The reaction Si-O + H2 → Si-H + H-O of one molecule with one Si-O bond in glassy HfSiO4 (one representative site, d(Si–O) = 1.62 Å, ∠Si–O–Si = 133°, attacked Si bound to 4 O, leaving O to 2 Si) was studied in transition-state theory on r2SCAN+rVV10 (remark: not checked against measurements; a learned potential made the glass; the search is unsure in glasses with a metal; no tunnelling or back reaction), where its log₁₀ of the elementary-step rate constant in s⁻¹ once the molecule has reached the bond, at 400 °C equals -9.2, its log10 of the number of reactions per bond per second at 400 °C when equilibrated with the gas at 1 bar equals -13.3, its log₁₀ of the elementary-step rate constant in s⁻¹ once the molecule has reached the bond, at 900 °C equals -0.9 and its log10 of the number of reactions per bond per second at 900 °C when equilibrated with the gas at 1 bar equals -4.9.

Within transition-state theory on ωB97M(2)//PBE0-D3(BJ) with Lindemann falloff, the gas-phase reaction cyclo[CH(SiCl3)CHCHCHCH] → cyclo[C(SiCl2)CHCHCHCH] + HCl (remark: the same calculation in ωB97M-V missed its lab check on main-group rates; the saddle lies below the separated products) is found to have a log10 of the rate constant in s⁻¹ at 300 °C in 100 Pa of N2 of -13.6.

The reaction Sr-O + H2O → Sr-OH + H-O of one molecule with one Sr-O bond in amorphous SrTiO3 (at one 2.59 Å bond picked as typical, with the attacked Sr bonded to 7 O, and the leaving O to 1 Ti and 3 Sr at angles of 106°, 110° and 118° to the bond) was studied in transition-state theory on r2SCAN+rVV10 (remark: not checked against measurements; a learned potential made the glass; other bonds change too; the search is unsure in glasses with a metal; the attacked bond doesn't fully break; no tunnelling or back reaction), where its log₁₀ of the elementary-step rate constant in s⁻¹ once the molecule has reached the bond, at 400 °C equals 10.7, its log10 of the number of reactions per bond per second at 400 °C when equilibrated with the gas at 1 bar equals 4.0, its log₁₀ of the elementary-step rate constant in s⁻¹ once the molecule has reached the bond, at 900 °C equals 11.6 and its log10 of the number of reactions per bond per second at 900 °C when equilibrated with the gas at 1 bar equals 4.3.

Within transition-state theory on r2SCAN+rVV10, the reaction P-O + NH3 → P-NH2 + H-O of one molecule with one P-O bond in borophosphosilicate glass with three B and two P to 14 Si (modelled as Si28B6P4O75) (at one 1.58 Å bond picked for a low transition state and for a low product, with the attacked P bonded to 4 O, and the leaving O to 1 P and 1 Si at an angle of 122° to the bond) (remark: not checked against measurements; the glass is a bond-switching model; other bonds change too; may be several orders of magnitude too high; includes the molecule's move from another atom, where it may react more easily; no tunnelling or back reaction) is found to have a log₁₀ of the elementary-step rate constant in s⁻¹ once the molecule has reached the bond, at 25 °C of -18.8.

diffusion of subsurface O toward the Ta(110) surface (O areal density 1.6 nm⁻², from the energetically preferred site 2.15–4.3 Å below the surface to that in the top 2.15 Å) was studied in RPBE + harmonic transition-state theory on rescaled rev-vdW-DF2 geometries and vibrations, where its rate constant at 200 °C expressed as log₁₀(k/s⁻¹) equals -1.3, its rate constant at 300 °C expressed as log₁₀(k/s⁻¹) equals 1.2 and its rate constant at 400 °C expressed as log₁₀(k/s⁻¹) equals 2.9.

diffusion of subsurface N toward the Mo(110) surface (subsurface (up to 2.15 Å deep) → surface, most stable site of each, for the weakest-bound N at 10.7 atoms/nm² (6/cell), others still adsorbed) was studied in BEEF-vdW + harmonic transition-state theory on rescaled rev-vdW-DF2 geometries and vibrations (remark: not checked against measurements; the saddle leads to a state with another adatom moved), where its rate constant at 200 °C expressed as log₁₀(k/s⁻¹) equals -4.3, its rate constant at 300 °C expressed as log₁₀(k/s⁻¹) equals -1.2 and its rate constant at 400 °C expressed as log₁₀(k/s⁻¹) equals 0.9.

Within transition-state theory on CCSD(T)//PBE0-D3(BJ) with Lindemann falloff, the gas-phase reaction SiH2F2 → SiF2 + H2 (remark: the same calculation in ωB97M-V missed its lab check on main-group rates) is found to have a log10 of the rate constant in s⁻¹ at 300 °C in 100 Pa of N2 of -19.1.

inward diffusion of S at the Rh(111) surface (1.8 S atoms/nm², from its most stable site up to 2.15 Å deep to that 2.15 to 4.3 Å deep) was studied in BEEF-vdW + harmonic transition-state theory on rescaled rev-vdW-DF2 geometries and vibrations (remark: not checked against measurements; a host atom moved far off its site; rough, as the saddle is mainly a motion of other atoms; the saddle leads to a state with a displaced host atom), where its rate constant at 200 °C expressed as log₁₀(k/s⁻¹) equals -14.2, its rate constant at 300 °C expressed as log₁₀(k/s⁻¹) equals -9.5 and its rate constant at 400 °C expressed as log₁₀(k/s⁻¹) equals -6.1.